Within PBEsol, B2AsSb (P-4m2, #115) is found to have a second-order elastic constant C33 of 231.3 GPa, a second-order elastic constant C44 of 120.6 GPa, a Poisson's ratio (Hill) of 0.166, a calculated Vickers hardness (empirical relation) of 15.54 GPa, a vL (polycrystal) of 6.657 km/s and a transverse acoustic velocity vT in polycrystalline form of 4.214 km/s.

Within LDA, AlH3 (R-3c, #167) (at 3 GPa) is found to have a second-order elastic constant C33 of 148.3 GPa, a second-order elastic constant C44 of 67.85 GPa, a Poisson's ratio (Hill) of 0.125, a vL (polycrystal) of 8.784 km/s, a transverse acoustic velocity vT in polycrystalline form of 5.752 km/s and a θD from elastic constants of 967.2 K.

AlBPSb (P3m1, #156) (+0.8% [0001] uniaxial strain) was studied in PBEsol, where its second-order elastic constant C33 equals 217.1 GPa, its second-order elastic constant C44 equals 41.71 GPa, its energy difference ΔE with respect to the unstrained lattice equals 0.814 meV per atom, its stress along the uniaxial loading direction (positive for tension) equals 1.701 GPa, its Poisson's ratio (Hill) equals 0.228 and its vL (polycrystal) equals 6.385 km/s.

Within PBEsol, hexagonal K3Sb is found to have a second-order elastic constant C33 of 29.04 GPa, a second-order elastic constant C44 of 4.92 GPa, a Poisson's ratio (Hill) of 0.277, a vL (polycrystal) of 3.057 km/s, a transverse acoustic velocity vT in polycrystalline form of 1.698 km/s and a θD from elastic constants of 162.1 K.

Within PBE, ZnGeN2 (R-3m, #166) is found to have a second-order elastic constant C33 of 377.1 GPa, a second-order elastic constant C44 of 29.49 GPa, a Poisson's ratio (Hill) of 0.319, a vL (polycrystal) of 6.414 km/s, a transverse acoustic velocity vT in polycrystalline form of 3.309 km/s and a θD from elastic constants of 512.1 K.

tetragonal TlInTe2 (I4/mcm, #140) was studied in PBEsol, where its second-order elastic constant C33 equals 62.34 GPa, its second-order elastic constant C44 equals 17.07 GPa, its Poisson's ratio (Hill) equals 0.255, its vL (polycrystal) equals 2.512 km/s, its transverse acoustic velocity vT in polycrystalline form equals 1.441 km/s and its θD from elastic constants equals 150.9 K. Measurements on TlInTe2 (I4/mcm) find a Debye temperature of 148 K (TlSe type).

InGaN2 (R-3m, #166) ((0001) in-plane biaxial strain of -2%) was studied in PBEsol, where its second-order elastic constant C33 equals 457.7 GPa, its second-order elastic constant C44 equals 115.1 GPa, its energy difference ΔE with respect to the unstrained lattice equals 13.20 meV per atom, its average in-plane stress (σxx + σyy)/2 (tensile > 0) equals -9.854 GPa, its Poisson's ratio (Hill) equals 0.274 and its vL (polycrystal) equals 6.884 km/s.

tetragonal SiS2 (I-42d) was studied in PBEsol, where its second-order elastic constant C33 equals 47.66 GPa, its second-order elastic constant C44 equals 32.20 GPa, its Poisson's ratio (Hill) equals 0.211, its vL (polycrystal) equals 4.727 km/s, its transverse acoustic velocity vT in polycrystalline form equals 2.860 km/s and its θD from elastic constants equals 337.5 K.

Within PBEsol, Ba2ZnN2 (I4/mmm, #139) is found to have a second-order elastic constant C33 of 135.2 GPa, a second-order elastic constant C44 of 14.74 GPa, a Poisson's ratio (Hill) of 0.315, a vL (polycrystal) of 4.095 km/s, a transverse acoustic velocity vT in polycrystalline form of 2.127 km/s and a θD from elastic constants of 253.2 K.

Within PBE, AgHF2 (R-3m, #166) is found to have a second-order elastic constant C33 of 57.37 GPa, a second-order elastic constant C44 of 4.03 GPa, a Poisson's ratio (Hill) of 0.435, a vL (polycrystal) of 3.270 km/s, a transverse acoustic velocity vT in polycrystalline form of 1.107 km/s and a θD from elastic constants of 152.1 K.

Within PBEsol, HfZrNb2N4 (P-6m2, #187) is found to have a second-order elastic constant C33 of 600.9 GPa, a second-order elastic constant C44 of 145.8 GPa, a Poisson's ratio (Hill) of 0.262, a vL (polycrystal) of 7.403 km/s, a transverse acoustic velocity vT in polycrystalline form of 4.205 km/s and a θD from elastic constants of 626.3 K.

Within PBEsol, InGaP2 (P3m1) (+1.2% uniaxial strain along [0001]) is found to have a second-order elastic constant C33 of 155.2 GPa, a second-order elastic constant C44 of 32.27 GPa, an energy difference ΔE with respect to the unstrained lattice of 1.361 meV per atom, a stress along the uniaxial loading direction (positive for tension) of 1.713 GPa, a Poisson's ratio (Hill) of 0.266 and a vL (polycrystal) of 5.247 km/s.